First-principles data

Task: estimate the HSE result for a pair made of N incorporated on the O sublattice and Ti incorporated on the Zr sublattice in m-zirconium oxide (charge +2, spin 1/2, on the O site with 3 Zr at a mean 2.09 Å, about C1 symmetry, nucleus: Zr with 7 O at 2.02 to 2.29 Å, 3.07 Å from the atom with the most spin) (remark: not checked against measurements; the sign means little, as η is near 1).
Answer: ⁹¹Zr nuclear quadrupole coupling constant (NQCC) 28.3 MHz and ηQ 0.99

Task: estimate the binary-encounter-Bethe (BEB) theory on Hartree-Fock orbitals with an ωB97M-V threshold result for gaseous BCl2(OiPr) (name: dichloro(isopropoxy)borane) (remark: not checked against measurements).
Answer: 12 eV total electron ionisation (EI) cross-section 0.0855 Å²

Q: What does RPBE//rev-vdW-DF2 give for the SiHF3* → SiF3* + H* step on ZrSi2(021) with Si termination and axes c < a < b (remark: not checked against measurements)?
A: The surface reaction energy ΔE, each adsorbate in its own cell is -0.79 eV.

Task: estimate the r²SCAN+rVV10 result for a surface Ge atom (bonded to 2 Ge, and to C of the adsorbate; level with the adsorbate-free surface's top heavy atom) beside reacted CH2 (inserted into a surface Ge-Ge bond) on clean Ge(100)-p(2×2) with buckled dimers (coverage 0.78 per nm²) (remark: other products may be lower).
Answer: germanium–germanium bond length 2.50 Å and length of the Ge-C bond to the adsorbed species 2.08 Å

Task: estimate the r²SCAN+rVV10 result for the band of the antisymmetric C-H stretch of CH3 bonded to N (2 modes per cell) at the reacting site before the step NMe2* → NMe* + CH3* (earlier: NMe2 is adsorbed alone) on bare (110)-oriented Mo (1.1 nm² cell).
Answer: mean bond distance of the stretching bonds 1.098 Å and longitudinal interatomic force constant (Cartesian IFC) of the bond 28.4 eV/Å²

Q: What does optB86b-vdW on r²SCAN geometries give for Re impurity in AlOs (Pm-3m, cubic) (rich limits set by the pure elements or spontaneous vacancies, ignoring other compounds) (remark: the same calculation in r2SCAN missed its lab check)?
A: The equilibrium activation energy for diffusion by the Al vacancy mechanism, relative to its most stable site (Os-rich limit) is 6.94 eV and the activation energy for Al-vacancy-mediated diffusion at equilibrium under Al-rich conditions, referenced to the most stable site is 8.71 eV.

Task: estimate the HSE06-D3(BJ)//r²SCAN+rVV10 with a ωB97M-V cluster correction result for the reaction Ga-N-H* + TiCl4 → Ga-N-TiCl3* + HCl (next cycle's ligand exchange; following N-H* + GaMe3 → N-GaMe2* + CH4 and then N-GaMe2* + NH3 → N-GaMe(NH2)* + CH4 and then N-GaMe(NH2)* + NH3 → N-Ga(NH2)2* + CH4; the grafted Ga is bonded to one N and one NH2 of the surface) on β-phase Si3N4(0001) at coverages of 6.0 NH2 nm⁻² and 6.0 NH nm⁻² (1.50 nm² cell) (remark: r2SCAN+rVV10 missed its lab check on barriers; a higher saddle may lie on the way).
Answer: activation energy, taken as the largest minimum-to-saddle rise 1.10 eV, E(TS) − E(separated reactants) -1.09 eV and back-reaction barrier, largest climb from a minimum to a saddle point 0.23 eV

Task: estimate the r²SCAN ΔSCF result for an O atom (neighbours Ga at 1.90 Å (which has 4 O), Zn at 1.95 Å (5 O), Zn at 1.96 Å (4 O); 2.51 Å from the defect) at interstitial H (charge -1; as H on metal; nearest metals Zn at 1.6 Å, Ga at 1.8 Å, Zn at 2.4 Å, Ga at 3.0 Å and Zn at 3.1 Å) in Ga-Zn-O in the amorphous phase (Ga:Zn at. ratio 1:1) (remark: not checked against measurements; a learned potential made the glass; usually not the lowest form at this charge; without the cell's charged background, about 0.2 eV higher per unit of positive charge).
Answer: O 1s XPS binding energy shift vs. the mean over O atoms in the defect-free film -0.70 eV